Computed values

Calculations on AlHBr (space group Immm, no. 71) with PBEsol (remark: doubtful) yield a mean electronic relative permittivity of 8.505 and a long-wavelength refractive index (mean over directions) of 2.916.